DFT results

(C2H5ON)(As4O6) [P-1], species: CO2, start: crystal
functional: r2SCAN+D3
theoretical weight loss on complete CO2 release: 19.4 %

ScVWO7 [P21/c]
functional: r2SCAN+rVV10
formation energy: -2.8 eV atom⁻¹

Zr6Ti12O [R-3m]
functional: r²SCAN
modulus of rigidity (G): 44 GPa
modulus of elasticity: 116 GPa

Co5SiP2 [I-4m2]
functional: r2SCAN+rVV10
formation energy: -0.2 eV atom⁻¹

NaLi3Tl2Bi2 [P-3m1]
functional: r2SCAN+rVV10
V/N: 24 Å³ per atom

La4SbO4I(101) slab [C2/m]
functional: r²SCAN
γ_surf: 0.7 J m-2

FeSnSe3 [P2_1/m]
functional: r2SCAN+rVV10
magnetic moment: 0.0 μB/atom

Ga3Te2 [R-3m]
functional: r2SCAN+rVV10
mass per unit volume: 5.41 g/cm³
energy above the convex hull of competing phases: 25 meV per atom
cohesive energy (E_coh): 3.13 eV atom⁻¹
D(E_F): 0.06 per eV per atom

TiVF6 [Fm-3m]
functional: r²SCAN
V/N: 15 Å³ per atom

bismuth nickel manganese oxide (Bi2NiMnO6) [C2/c]
functional: r2SCAN+U
mass per unit volume: 8.87 g/cm³
energy above the convex hull of competing phases: 15 meV per atom

MgAuInSe2 [I4/mmm]
functional: r2SCAN+rVV10
mass per unit volume: 7.68 g/cm³
energy above the convex hull of competing phases: 214 meV per atom
cohesive energy (E_coh): 3.38 eV atom⁻¹
D(E_F): 0.27 per eV per atom

AgTiVO5 [Pnma]
functional: r²SCAN
V/N: 12 Å³ per atom